Computed values

Within r2SCAN on HSE06 geometries, Ag on Zn's site next to a vacancy of Zn in wurtzite ZnO [P63mc] (charge -2, spin 1/2, about Cs symmetry, nucleus: Ag with 4 O at 1.97 to 2.39 Å, part of the defect and with the most spin) (remark: transition-metal guests' couplings missed their lab check; the orbital term is left out, and may be large) is found to have an isotropic ¹⁰⁷Ag hf constant of -151 MHz and a silver-107 anisotropic hyperfine interaction parameter b (with A∥ = a + 2b) of -26.8 MHz.